Computed values

HISS predicts that a W vacancy (V_W) close to the interface between amorphous HfO$_{2}$ and the underlying monolayer WSe$_{2}$ (3.2 Å into the monolayer WSe2 from interface 1, at a site bonded to 6 Se) (remark: one site in one model; a metastable level in HSE06; the carrier is trapped on other atoms nearby; not converged with the cell's size; a broken-symmetry spin state; the same calculation in HSE06 missed its lab check) has a transition level above valence band of monolayer WSe2 (-3/-4) of 0.93 eV.
HSE06+D3(BJ) predicts that an O vacancy in the near-interface region of amorphous Al$_{2}$O$_{3}$ on a single WSe$_{2}$ layer (4.9 Å into the amorphous Al2O3 from interface 2, at a site bonded to 3 Al) (remark: one site in one model; one charge is only metastable; not converged with the cell's size; a lower structure may be missing; this method missed its lab check) has a transition level above valence band of monolayer WSe2 (+2/+1) of 1.94 eV, a transition level below conduction band of monolayer WSe2 (+2/+1) of -0.19 eV, a transition level above valence band of amorphous Al2O3 (+2/+1) of 4.23 eV and a transition level below conduction band of amorphous Al2O3 (+2/+1) of 1.20 eV.
HSE06+D3(BJ) gives an N vacancy with added F near the interface of h-BN on monolayer WSe$_{2}$ (1.9 Å into the h-BN from interface 1) (remark: one site in one model; includes a wider rearrangement of the stack; its depth differs with its charge; this method missed its lab check) a transition level above valence band of monolayer WSe2 (+2/0) of 0.06 eV.